formula & space group & functional & remark & formation energy [eV atom⁻¹] \\
\hline
CdSbI & P2$_1$/m & SevenNet-l3i5+D3(BJ) (machine-learned potential) & doubtful: it relaxed to a cell whose proportions differ from the given one's by over 8% & -0.4 \\
CaHgO2 & P63/mmc & r2SCAN+D3(BJ)-ATM & - & -2.0 \\